Calculated properties

aqueous cleavage of the Si-P bond of SiH2(OH)-PH2 (a cluster model of phosphorus-doped silicon) by HF with H3O⁺, with 3 extra water molecules treated explicitly, 1 mol L⁻¹ preassembled etchant, via an associative pathway
functional: DLPNO-CCSD(T)/CBS//B3LYP-D4 plus ωB97M-V/SMD solvation
remark: this method missed its lab check
Gibbs energy barrier at 25 °C (largest rise from the reactants or any minimum reached first): 60.1 kJ/mol
log10 of the Eyring rate per bond in s⁻¹ (25 °C, 1 mol/L of preassociated etchant): 2.3

Ga at the coincidence interface of Mo(110) with TiN(001), one solute atom per 0.84 nm², matched at 12:10 surface cells, rotated by 26.2°, TiN strained by -1.9% and -4.1%
functional: r²SCAN
remark: not checked against measurements; an idealized interface, with no sites tried inside the TiN
segregation energy from a substitutional site in bulk Mo (negative if bound) (most stable site): -0.60 eV

ferroelectric orthorhombic HfO2, aluminum–tantalum complex (Al_Hf–Ta_Hf), charge -1, spin 1/2, about C1 symmetry, nucleus: O with 1 Al at 2.04 Å, 2 Hf at 2.15 to 2.28 Å and 1 Ta at 2.26 Å, 2.26 Å from the atom with the most spin
functional: HSE
remark: the electron may be partly the host's own
principal ¹⁷O hyperfine value (smallest in size): 2.73 MHz
principal ¹⁷O hyperfine value (middle in size): 4.37 MHz
principal ¹⁷O hyperfine value (largest in size): -8.61 MHz
core-polarization part of the isotropic ¹⁷O hyperfine coupling: 1.97 MHz

Ga DB backed by three N atoms near the interface of SiO2 with the polar faces of GaN, 0.7 Å into the GaN from interface 1, the Ga face, (0001), of GaN against SiO2, total charge 0, reaction: among the atoms of Ga-Cl + H2O, a step that breaks Ga-O, Ga-O and Ga-Cl and forms Ga-Cl, Ga-O and Ga-O
functional: HSE06 + transition-state theory with a kT/h prefactor
remark: one path at one site in one model; a more direct path may be much lower; not checked against measurements
log10 of the forward rate per second (at 125 °C): -3.7
log10 of the forward rate per second (at 400 °C): 3.3
log10 of the reverse rate per second (at 125 °C): -8.2
log10 of the reverse rate per second (at 400 °C): 0.6

capacitor stack at 0 V (film: wurtzite Ga0.67Sc0.33N (0001), both electrodes: B-terminated ZrB2 (0001)), 8 cation planes thick, ordered alloy with zigzag chains of the rarer cation, AlB2-type ZrB2 strained to fit the film, abrupt single-domain model, at the interface that the polarization points away from
functional: r2SCAN+rVV10
remark: not checked against measurements
areal density of contacts from the film's N to the electrode's B: 10.6 per nm²
shortest length of contacts from the film's N to the electrode's B: 1.55 Å
mean length of contacts from the film's N to the electrode's B: 1.56 Å
areal density of contacts from the film's Sc to the electrode's B: 21.1 per nm²
shortest length of contacts from the film's Sc to the electrode's B: 2.67 Å
mean length of contacts from the film's Sc to the electrode's B: 2.82 Å

hydroxylated α-cristobalite SiO2(101) (single silanols, 4.9 OH/nm²), band of the wag of NH2 bonded to N (mixed with the antisymmetric Mo-Cl stretch of Cl bonded to Mo; skeletal bend at Mo bonded to three Cl, N and O; one mode per cell) at the reacting site after the step O-MoCl4* + N2H4 → O-MoCl3(NHNH2)* + HCl (earlier: MoCl5 binds at O-H and loses Cl as HCl), cell area 1.6 nm²
functional: GGA-PBEsol
remark: such values missed their lab check in r2SCAN+rVV10; the product may have lower forms
harmonic wavenumber: 479 cm-1

zircon-type HfO4Si, antimony substituting for hafnium (Sb_Hf), charge 0, spin 1/2, about D2d symmetry, nucleus: O with 1 Si at 1.63 Å, 1 Sb at 2.15 Å and 1 Hf at 2.23 Å, 2.15 Å from the atom with the most spin, mean of 4 alike
functional: PBEsol on HSE06 geometries
remark: this charge is never the stable one
isotropic ¹⁷O hyperfine coupling a: -75.1 MHz
axial ¹⁷O hyperfine coupling b (A∥ = a + 2b): -13.1 MHz
net spin on the atom (in its Voronoi cell): 0.085 electrons

corundum (Al2O3), chlorine–chlorine complex (Cl_O–Cl_O), charge +1, spin 1/2, about C1 symmetry, nucleus: Cl with 3 Al at 2.13 to 2.28 Å, part of the defect, 2.86 Å from the atom with the most spin
functional: PBEsol on HSE06 geometries
remark: this charge is never the stable one
quadrupole coupling eQVzz/h of ³⁵Cl: -17.2 MHz
net spin on the atom (in its Voronoi cell): 0.001 electrons

reaction [Hf(OH)4(H2O)2] + C4H7NO4 ⇌ [Hf(C4H6NO4)(OH)3(H2O)2] + H2O in aqueous solution, ligand, in any protonation state: L-aspartate
functional: PBE0-D3(BJ)/SMD//B3LYP-D4 with no outer waters
remark: not checked against measurements, and ωB97M-V/SMD's mean absolute error on binding constants is 9.3 log units
log10 of the equilibrium constant at 25 °C: 7.9

hydroxylated (0001) slab of hexagonal La2O3 (OH coverage: 10.0 nm⁻²), C atom (in CH3Al; bonded to 3 H and Al) of the adsorbed product of the step O-H* + O-AlMe2* → (O)2AlMe* + CH4 (earlier: AlMe3 monomer binds at O-H and loses Me as CH4), adsorption density 0.83 nm⁻²
functional: r2SCAN on r2SCAN+rVV10 geometries
remark: one of several forms of this termination; the surface is metastable, as it has a lower form; the product may have lower forms; a little less sure, as it converged slowly
Bader charge of C (with the core hole, counting its charge): -1.33 e
adsorbate's gain of Bader electrons with the core hole (which overstates the charge transfer): 0.12

dissociation of adsorbed SiF2N(CH3)2 into adsorbed N(CH3)2 and SiF2 on Ni/Si-terminated NiSi(010) (lattice parameters b < a < c)
functional: r2SCAN+rVV10//rev-vdW-DF2
remark: the same calculation in rev-vdW-DF2 missed its lab check
activation barrier from the adsorbed reactant: 0.62 eV

cubic AsGa (F-43m, no. 216), interstitial H at the perfect screw dislocation, Burgers vector 1/2⟨110⟩, line along ⟨110⟩, core structure: glide set, reconstructed with a double period, one defect per 16.0 Å of line
functional: HSE06 on r2SCAN geometries
remark: the same calculation in r2SCAN missed its lab check in Si
binding energy to the dislocation (positive if they attract, Fermi level 0.17 eV above the valence band): 1.39 eV
binding energy to the dislocation (positive if they attract, Fermi level 1.16 eV above the valence band): 1.55 eV

hydroxylated (-111) face of monoclinic-phase ZrO2 bearing 4.5 bridging OH groups per square nanometer, Si atom (bonded to 2 H and 2 Cl, and to 2 O of the surface) of intact adsorbed SiH2Cl2, adsorption density 0.75 nm⁻²
functional: HSE06 ΔSCF on r2SCAN+rVV10 geometries
remark: not checked against measurements; at best metastable, as a reacted form is lower; a bond of the surface opens
core-level Si 2p3/2 binding-energy shift (relative to Si bonded to 2 H and 2 Cl in gaseous SiH2Cl2): -2.52 eV

HfF4(100) slab with one more HfF4 unit, reaction Hf* + 4 F* + 2 SiI4(g) → HfF2I2(g) + 2 SiFI3(g) at the added Hf atom (originally bonded to 6 F), 1.52 nm² surface cell
functional: rev-vdW-DF2//r2SCAN+rVV10
remark: r2SCAN+rVV10 missed its lab check on which materials etch
overall reaction energy per atom removed: 1.11 eV

zinc blende Zn0.67Mg0.33O with Se on 4.17% of the anion sites, fully relaxed, single Zn32Mg16O46Se2 SQS
functional: r2SCAN+rVV10
remark: not checked against measurements
lattice constant a: 4.584 Å

vacancy on the Si sublattice near the nitrided SiO2/4H-SiC interface on the polar faces, 3.8 Å into the 4H-SiC from interface 2, the C face, (000-1), of 4H-SiC against nitrided SiO2, at a site bonded to 4 C
functional: HSE
remark: one site in one model; one charge is only metastable; this method missed its lab check
transition level above valence band of 4H-SiC (-3/-4): 3.42 eV
transition level below conduction band of 4H-SiC (-3/-4): -0.29 eV
transition level above valence band of amorphous SiO2 (-3/-4): 5.74 eV
transition level below conduction band of amorphous SiO2 (-3/-4): 1.74 eV

bare W(110), Cl atom (bonded to 3 W of the surface) of the adsorbed product of the step AlCl3 → AlCl2* + Cl*, coverage 0.88 per nm²
functional: r2SCAN+rVV10
remark: the product may have lower forms
shortest bond length Cl-W (to the surface): 2.47 Å
longest bond length Cl-W (to the surface): 2.58 Å
height above the adsorbate-free surface's top heavy atom: 1.9 Å

cubic AlOs (Pm-3m, no. 221), silver diffusion via vacancies, on the Al sublattice, in a pair with one Al vacancy
functional: r²SCAN
remark: not checked against measurements; in the lowest pair an atom of Os has filled the Al vacancy and left its own site empty
solute-vacancy binding energy (positive if they attract): 0.63 eV

an extra Mo atom in amorphous TiSi2O6, charge 0, mean over cells
functional: r²SCAN
remark: a learned potential made the glass; charge or spin leaves the guest in some cells; an electronic state is unsure
Bader charge of Mo (at the start of migration): 1.53 e
net spin moment (at the start of migration): 0.0 μB
distance from Mo to its nearest atom (at the start of migration): 2.00 Å
strain energy of the glass (at the start of migration): 4.25 eV

a Ge dangling bond (backed by three Ge) near the interface of Al2O3 on Ge(001), 0.7 Å into the Ge from interface 1, the upper (001) face of Ge against Al2O3, total charge 0, reaction: Ge-H + H2O → Ge-OH + H2
functional: r2SCAN+rVV10
remark: one path at one site in one model; an end point may not be fully relaxed; the path dips below its start; not checked against measurements
energy of the initial state relative to the neutral passivated site alone and H2O in the gas: 0.02 eV

amorphous InGaZnO4 with 6.9 OH groups per square nanometer, reaction O-H* + O-GaMe2* → (O)2GaMe* + CH4 (later ligand exchange; following O-H* + GaMe3 → O-GaMe2* + CH4; the grafted Ga is bonded to two O of the surface), 1.16 nm² surface cell
functional: r2SCAN+rVV10
remark: not checked against measurements; one patch of a glass that a learned potential made
reaction energy (to the separated products, at the best site found): -0.13 eV

oxidation of the Si–H bond in the SiGe cluster model Si(GeH3)3–H by ClO⁻ in water, stepwise oxidation mechanism, 3 additional explicit waters, etchant concentration 1 mol/L
functional: B3LYP-D4/C-PCM
remark: this method missed its lab check; only the oxidant's O transfer was searched, and its Cl transfer may be much faster
Gibbs energy rise at 25 °C (between the two points that set ωB97M-V's barrier): 81.0 kJ/mol

TS2 for H3PO4-assisted Si–O hydrolysis of Si(OSiH3)(OH)2-OH (SiO2 cluster model) in water, 3 further explicit waters, etchant at 1 mol/L, associative path; at this point: Si-O breaks and 2 H transfers
functional: B3LYP-D4/C-PCM
Si-O distance (bond to the leaving group): 1.953 Å
magnitude of the imaginary frequency: 543 cm-1

non-crystalline In-Ga oxide of metal composition In:Ga = 1:2, O atom (bonded to 1 In and 2 Ga; 2.40 Å from the defect) at interstitial H (charge +1; as a hydroxyl; nearest metals Ga at 2.5 Å, In at 2.6 Å, Ga at 2.6 Å, In at 2.7 Å and In at 2.9 Å)
functional: r²SCAN
remark: not checked against measurements; a learned potential made the glass; without the cell's charged background, about 0.2 eV higher per unit of positive charge; with the core hole its sign may differ
initial-state O 1s binding-energy shift (relative to its element's mean in the defect-free film): -0.08 eV
initial-state O 1s binding-energy shift (relative to the same atom without the defect): 0.15 eV